DFT results

With optB86b-vdW, we obtain for a bilayer of GaSe-type GaInTe2 (Te-In-Ga-Te from the bottom) on GaSe-type GaInTe2 (Te-Ga-In-Te from the bottom) midway between AbbA BaaB and AbbA CbbC stacking (sites lettered from the bottom, anions in capitals) (remark: not checked against measurements; sensitive to the choice of valence shells) a stacking energy relative to AbbA BaaB of 20.59 meV per unit cell and a vertical separation between the closest atomic planes of neighboring layers of 3.448 angstrom.